Calculated properties

[r²SCAN] β-Si3N4 in No. 176, P–B complex (P_Si–B_Si), charge 0, C1 symmetry, local vibrational mode: the 5th highest of 6, in a phonon gap (remark: may lie within the host's longitudinal optical band): fraction of the mode's kinetic energy on one N atom 1.67 Å from the defect P atom = 0.02, tilt of the defect B atom's oscillation direction away from the c-axis = 56 degrees